First-principles data

[PBEsol ΔSCF on r2SCAN+rVV10 geometries] amorphous Si2N2O with surface densities of 1.7 NH2, 3.4 OH and 3.4 NH per nm², surface Si atom (bonded to O and 3 N, and to O of the adsorbate; 2.0 Å below the adsorbate-free surface's top heavy atom) beside intact adsorbed butanal, 0.85 nm⁻² coverage (remark: its lab check passed, but had no case like this; one small patch, and a learned potential made the glass; the surface is metastable, as it has a lower form): BE(Si 2p3/2) relative to E_vac of the surface prior to adsorption (single-line experimental calibration) = 107.05 eV, Si 2p3/2 binding energy shift relative to the substrate peak = 0.59 eV
[HSE06 ΔSCF on r2SCAN+rVV10 geometries] bare β-Si3N4(0001), surface Si atom (bonded to H and 3 N; 0.2 Å below the adsorbate-free surface's top heavy atom; one of 2 alike) beside reacted Si2H6 (split into SiH2 (on N and Si), H (on Si) and SiH3 (on N and Si)), coverage 0.67 per nm² (remark: its lab check passed, but had no case like this; the surface is metastable, as it has a lower form; other products may be lower): BE(Si 2p3/2) relative to E_vac of the surface prior to adsorption (single-line experimental calibration) = 106.93 eV, Si 2p3/2 binding energy shift relative to the substrate peak = 0.12 eV
[HSE06 ΔSCF on r2SCAN+rVV10 geometries] Si(100)-(2×1) with one NH2 and one H coadsorbed on each dimer in a non-alternating arrangement along the row, Si atom (in ClH2Si; bonded to 2 H and Cl, and to N of the surface) of the adsorbed product of the step N-H* + SiH2Cl2 → N-SiH2Cl* + HCl, 0.85 nm⁻² coverage (remark: its lab check passed, but had no case like this; the product may have lower forms): BE(Si 2p3/2) relative to E_vac of the surface prior to adsorption (single-line experimental calibration) = 106.04 eV, Si 2p3/2 binding energy shift relative to the substrate peak = 2.68 eV
[PBEsol ΔSCF on r2SCAN+rVV10 geometries] α-cristobalite SiO2(101) with 4.9 single silanols per nm², Si atom (in a molecule with no bond to the surface; bonded to N and 3 C) of intact adsorbed SiMe3(NH2), coverage 0.61 per nm² (remark: its lab check passed, but had no case like this): BE(Si 2p3/2) relative to E_vac of the surface prior to adsorption (single-line experimental calibration) = 106.10 eV, Si 2p3/2 binding energy shift relative to the substrate peak = -2.30 eV
[HSE06 ΔSCF on r2SCAN+rVV10 geometries] bare 4H-SiC(11-20), surface Si atom (bonded to 3 C, and to N of the adsorbate; 0.1 Å below the adsorbate-free surface's top heavy atom) beside reacted SiMe3(NMe2) (split into C4H12NSi (on C and Si) and CH3 (on Si)), coverage 0.93 per nm² (remark: its lab check passed, but had no case like this; other products may be lower): BE(Si 2p3/2) relative to E_vac of the surface prior to adsorption (single-line experimental calibration) = 105.70 eV, Si 2p3/2 binding energy shift relative to the substrate peak = 0.13 eV
[r2SCAN ΔSCF on r2SCAN+rVV10 geometries] clean p(2×2)-reconstructed Si0.5Ge0.5(100) surface with asymmetric dimers, surface Si atom (bonded to 2 Si and Ge, and to C of the adsorbate; 0.6 Å below the adsorbate-free surface's top heavy atom) beside intact adsorbed Ru(EtCp)2, 0.82 nm⁻² coverage (remark: its lab check passed, but had no case like this; one random arrangement of the alloy; partly dissociated, with a bond stretched by over 18%): BE(Si 2p3/2) relative to E_vac of the surface prior to adsorption (single-line experimental calibration) = 104.38 eV, Si 2p3/2 binding energy shift relative to the substrate peak = 0.17 eV, initial-state part of BE(Si 2p3/2) − BE(substrate Si 2p3/2) = 0.04 eV, ΔBE_final(Si 2p3/2) vs. substrate peak = 0.13 eV
[RPBE ΔSCF on r2SCAN+rVV10 geometries] clean (110) surface of tungsten, Si atom (bonded to 4 Cl) of intact adsorbed SiCl4, 0.88 nm⁻² coverage (remark: its lab check passed, but had no case like this; at best metastable, as a reacted form is lower): Si 2p3/2 core-level binding energy relative to EF (calibrated against one experimental peak) = 102.98 eV
[PBEsol ΔSCF on r2SCAN+rVV10 geometries] clean (110) surface of tantalum, Si atom (in SiH3; bonded to 3 H, and to 3 Ta of the surface) of the adsorbed product of the step SiH4 → SiH3* + H*, 0.81 nm⁻² coverage (remark: its lab check passed, but had no case like this; the product may have lower forms): Si 2p3/2 core-level binding energy relative to EF (calibrated against one experimental peak) = 99.54 eV
[PBEsol ΔSCF on r2SCAN+rVV10 geometries] bare TiN(100), Si atom (in H2ISi; bonded to 2 H and I, and to Ti of the surface) of the adsorbed product of the step SiH2I2 → SiH2I* + I*, coverage 0.86 per nm² (remark: its lab check passed, but had no case like this; the program warned about the relaxation's electronic state; the product may have lower forms): Si 2p3/2 core-level binding energy relative to EF (calibrated against one experimental peak) = 100.18 eV
[RPBE ΔSCF on r2SCAN+rVV10 geometries] bare NiSi(010), in the setting Pnma, whose b is the shortest axis, surface Si atom (bonded to 4 Ni and Si, and to N of the adsorbate; 0.1 Å above the adsorbate-free surface's top heavy atom; one of 2 alike) beside intact adsorbed ZrCp(NMe2)3, coverage 0.44 per nm² (remark: its lab check passed, but had no case like this; the thin slab distorts; the surface is metastable, as it has a lower form; partly dissociated, with a bond stretched by over 18%): Si 2p3/2 core-level binding energy relative to EF (calibrated against one experimental peak) = 99.79 eV, Si 2p3/2 binding energy shift relative to the substrate peak = 0.12 eV
[r2SCAN ΔSCF on r2SCAN+rVV10 geometries] unpassivated germanium (100) in the p(2×2) tilted-dimer structure, Si atom (bonded to H and 3 N) of intact adsorbed SiH(NMe2)3, 0.78 nm⁻² coverage (remark: its lab check passed, but had no case like this): BE(Si 2p3/2) relative to E_vac of the surface prior to adsorption (single-line experimental calibration) = 107.44 eV
[HSE06 ΔSCF on r2SCAN+rVV10 geometries] hydroxylated α-Al2O3(0001), with 15.3 bridging OH per nm², Si atom (in a molecule with no bond to the surface; bonded to O and 3 C) of intact adsorbed SiMe3(OEt), coverage 0.73 per nm² (remark: its lab check passed, but had no case like this): BE(Si 2p3/2) relative to E_vac of the surface prior to adsorption (single-line experimental calibration) = 105.74 eV
[RPBE ΔSCF on r2SCAN+rVV10 geometries] (111) surface of iridium with 25% of its fcc hollows occupied by oxygen in a 2×2 superstructure, Si atom (bonded to F and 3 C) of intact adsorbed SiMe3F, 0.98 nm⁻² coverage (remark: its lab check passed, but had no case like this; the hole is probably overscreened in this small cell): Si 2p3/2 core-level binding energy relative to EF (calibrated against one experimental peak) = 101.10 eV
[r2SCAN ΔSCF on r2SCAN+rVV10 geometries] H/Ru(0001) (1 ML, fcc hollow), Si atom (bonded to H and N, and to 3 Ru of the surface) of intact adsorbed SiH3(NMe2), 0.99 nm⁻² coverage (remark: its lab check passed, but had no case like this): Si 2p3/2 core-level binding energy relative to EF (calibrated against one experimental peak) = 100.47 eV
[r2SCAN ΔSCF on r2SCAN+rVV10 geometries] bare GaN (10-10) substrate, Si atom (in H4Si2; bonded to 2 H and Si, and to N of the surface; one of 2 alike) of reacted Si2H6 (split into H4Si2 (on N) and 2 × H (on Ga)), 1.01 nm⁻² coverage (remark: its lab check passed, but had no case like this; other products may be lower): BE(Si 2p3/2) relative to E_vac of the surface prior to adsorption (single-line experimental calibration) = 106.04 eV
[RPBE ΔSCF on r2SCAN+rVV10 geometries] clean (110) surface of copper, Si atom (in SiH3; bonded to 3 H, and to 5 Cu of the surface) of the adsorbed product of the step SiH4 → SiH3* + H*, 0.93 nm⁻² coverage (remark: its lab check passed, but had no case like this; the product may have lower forms): Si 2p3/2 core-level binding energy relative to EF (calibrated against one experimental peak) = 100.08 eV